DFT results

When the lead nickel tin oxide PbNi2Sn2O7 (I4/mmm, tetragonal) is calculated with optPBE-vdW (remark: not the ground state), the magnetization M is 0.3 μ_B/atom.
When intermetallic MnCoNi10 (C2/m, monoclinic) is calculated with DFT-HSE06, the magnetization M is 1.1 μ_B/atom.